Calculated properties

Hf4SO7 in P1 by PBE => computed minimum direct band gap 3.571 eV
rhombohedral elemental bismuth in R-3m, -0.5% isotropic strain within the (0001) plane by r2SCAN => electronic density of states near the Fermi level (within about 0.2 eV) 0.079 states/eV per atom, total energy per atom referenced to zero strain 0.401 meV per atom, direction-averaged in-plane stress σ_ip (positive for tension) -0.324 GPa